Simulation summary

Compound; Space group; System; Theory; Remark; Result
In1 Sb1 Sn1 Te4; R3m; isolated sheet, 1 layer; HSEsol; doubtful; electron affinity 4.9 eV
As2 B1 K3; C2/c; substitutional Te on the As site (Te_As), 1 in 8; HSE06 hybrid DFT; -; "theoretical widest gap near the Fermi level 0.934 eV; theoretical gap between filled and empty levels 0.934 eV; net spin moment of the cell 1 μB; largest spin moment on one atom 0.237 μB"
Cu2CdSnTe4; I-42m; Ir substituting for Cd, 1 in 4; optB86b-vdW; doubtful; "net spin moment of the cell 0.005 μB; largest spin moment on one atom 0.001 μB"
Mg1 Te3 Zn2; Cmc21; neutral vacant Zn site (Va_Zn) (site 1 of 2), 24-atom cell, from the pure elements; r²SCAN+rVV10; doubtful: it includes the strain energy of another functional's geometry; formation energy 2.8 eV
In1 Sb1 Se5 Sn2; P21; substitutional Tl on the Sn site (Tl_Sn) (2-fold site), 1 in 8; r²SCAN+rVV10; -; substitution energy 0.1 eV
Ni5 Pt1 W2; Fmmm; close pair; HSE06 hybrid DFT; -; density of states within about 0.4 eV of the Fermi level 0.300 states/eV per atom
β-Y2Si2O7; C2/m; Sn substituting for Si, 1 in 6; DFT (PBEsol); -; substitution energy 5.0 eV
Ca3 Ga5; P21/m; substitutional Si on the Ga site (Si_Ga) (site 1 of 3), 1 in 20; DFT (PBEsol); -; density of states within about 0.4 eV of the Fermi level 0.330 states/eV per atom